- AlP (F-43m) with S on 1.56% of the P sites (3.8×10²⁰ cm⁻³), periodic array of neutral dopants, at the undoped r2SCAN lattice, no spin-orbit coupling: HSE06 on r2SCAN geometries (remark: not checked against measurements) Fermi-surface band velocity as a fraction of the undoped band's, corrected for folding by the dopant superlattice 1.01, Bloch character of the unfolded band at the Fermi energy 95 %, S-derived fraction of the band at the Fermi level E_F 1.8 %, wavefunction weight of the undoped band on the replaced atom at k_F 0.7 %
- GaP (F-43m) with Sn on 3.12% of the Ga sites (7.7×10²⁰ cm⁻³), periodic array of neutral dopants, at the undoped r2SCAN lattice, no spin-orbit coupling: r2SCAN (remark: not checked against measurements) Fermi-surface band velocity as a fraction of the undoped band's, corrected for folding by the dopant superlattice 0.96, Bloch character of the unfolded band at the Fermi energy 87 %, Sn-derived fraction of the band at the Fermi level E_F 8.3 %, wavefunction weight of the undoped band on the replaced atom at k_F 1.9 %
- rhombohedral (R3m) InGaZnO4 in which 1.56% of the O is replaced by Br ([Br] = 7.7×10²⁰ cm⁻³), Ga and Zn in separate layers, periodic neutral dopants, site beside 1 Ga and 3 Zn, undoped r2SCAN lattice, no SOC: LAK on r2SCAN geometries (remark: not checked against measurements) Fermi-surface band velocity as a fraction of the undoped band's, corrected for folding by the dopant superlattice 1.01, Bloch character of the unfolded band at the Fermi energy 98 %, Br-derived fraction of the band at the Fermi level E_F 0.8 %, wavefunction weight of the undoped band on the replaced atom at k_F 0.7 %
- MgZnO2 (Pmc21) with 6.25% of the Mg sites occupied by Ga (1.3×10²¹ cm⁻³), ordered alloy, periodic dopants in charge state q = 0, undoped lattice parameters from r2SCAN, w/o SOC: HSE06 on r2SCAN geometries (remark: not checked against measurements) Fermi-surface band velocity as a fraction of the undoped band's, corrected for folding by the dopant superlattice 1.02, Bloch character of the unfolded band at the Fermi energy 95 %, Ga-derived fraction of the band at the Fermi level E_F 4.5 %, wavefunction weight of the undoped band on the replaced atom at k_F 0.6 %